According to r2SCAN, K2TeBr4I2 (I4/mmm) has a one-third of the trace of the high-frequency dielectric tensor of 4.186 and a polarization-averaged long-wavelength refractive index of 2.046.